formula	symmetry	functional	result
Y3Ni4Ga4	Immm, #71	r2SCAN	Bader partial charge averaged over Y sites 1.71 e; Bader partial charge averaged over Ni sites -0.93 e; Bader partial charge averaged over Ga sites -0.35 e
YNi3Sn2	P-62m	r2SCAN	Bader partial charge averaged over Y sites 1.74 e; Bader partial charge averaged over Ni sites -0.53 e; Bader partial charge averaged over Sn sites -0.08 e
C18H12N2O	Pc	r2SCAN+rVV10	Bader partial charge averaged over C sites 0.16 e; Bader partial charge averaged over H sites 0.08 e; Bader partial charge averaged over O sites -1.23 e; Bader partial charge averaged over N sites -1.30 e
Zr4PdAu	Cmmm, #65	r2SCAN	Bader partial charge averaged over Pd sites -1.34 e; Bader partial charge averaged over Au sites -1.57 e
Ce2PaS6	Immm	r2SCAN	Bader partial charge averaged over Ce sites 1.97 e; Bader partial charge averaged over Pa sites 2.38 e; Bader partial charge averaged over S sites -1.06 e
Ni2FeS4	Fd-3m, #227	r2SCAN	Bader partial charge averaged over Ni sites 0.80 e; Bader partial charge averaged over Fe sites 1.10 e; Bader partial charge averaged over S sites -0.67 e
Cs4Ce3YS8	R-3m, #166	r2SCAN+rVV10	Bader partial charge averaged over Cs sites 0.79 e; Bader partial charge averaged over Ce sites 1.89 e; Bader partial charge averaged over Y sites 2.05 e; Bader partial charge averaged over S sites -1.36 e
Sr3SnBi4	Pmn21	r2SCAN+rVV10	Bader partial charge averaged over Sr sites 1.34 e; Bader partial charge averaged over Sn sites -0.40 e; Bader partial charge averaged over Bi sites -0.90 e